Relaxed structures from a DFT study of the aqueous cleavage of the Hf-O bond of Hf(OSiH3)2(OH)-OSiH3 (a cluster model of a silicate of Hf) by acid hydrolysis with H3O⁺; 3 further explicit waters, hydrolysis

They can include metastable forms and fragments. Learned potentials proposed many of the starting structures.

The reactants' complex (19 H, 1 Hf, 8 O and 3 Si atoms, charge +1, singlet), relaxed in B3LYP-D4 in a continuum of water:
31
pbc="F F F"
O 0.665 -0.082 1.981
Hf -0.382 -0.498 -0.004
O -1.92 0.627 0.573
Si -2.737 1.921 1.128
O -0.808 -0.737 -1.932
Si -0.73 -0.637 -3.555
O -0.927 -2.251 0.756
Si -1.214 -3.528 1.724
O 2.796 0.522 -2.037
O 0.694 1.425 -0.544
O 1.152 2.565 1.896
O 1.667 -1.385 -0.488
H 0.231 -0.415 2.782
H -3.241 2.75 0.001
H -3.901 1.489 1.947
H -1.862 2.776 1.977
H -1.086 -1.941 -4.175
H -1.672 0.395 -4.064
H 0.644 -0.271 -3.997
H -0.92 -3.19 3.143
H -2.638 -3.944 1.627
H -0.362 -4.683 1.334
H 3.718 0.813 -1.948
H 0.883 0.873 2.141
H 2.634 0.443 -2.991
H 1.502 1.301 -1.097
H 0.94 1.998 0.222
H 1.982 2.976 2.185
H 0.442 3.141 2.226
H 2.224 -0.811 -1.074
H 2.226 -1.644 0.263

The products' complex (19 H, 1 Hf, 8 O and 3 Si atoms, charge +1, singlet), relaxed in B3LYP-D4 in a continuum of water:
31
pbc="F F F"
O -1.803 -0.642 1.213
Hf -0.075 -0.932 0.193
O 0.664 -2.552 1.059
Si 1.349 -3.984 1.428
O 0.963 0.53 1.039
Si 1.72 1.972 1.128
O -2.544 1.778 0.447
Si -2.333 3.122 1.391
O 1.295 1.272 -2.753
O -1.142 -2.361 -1.237
O -0.907 0.531 -1.328
O 1.557 -1.048 -1.391
H -2.498 -1.31 1.296
H 1.026 -5 0.39
H 0.848 -4.474 2.739
H 2.828 -3.85 1.51
H 3.118 1.855 0.633
H 1.757 2.45 2.534
H 1.017 2.988 0.301
H -2.08 4.258 0.476
H -3.549 3.4 2.198
H -1.184 2.943 2.313
H 1.843 2.026 -2.479
H -2.396 0.875 0.855
H 1.28 1.301 -3.723
H -0.748 -3.228 -1.431
H -1.496 -2.022 -2.076
H -1.482 1.205 -0.892
H -0.237 0.992 -1.887
H 1.62 -0.258 -1.989
H 1.588 -1.836 -1.958
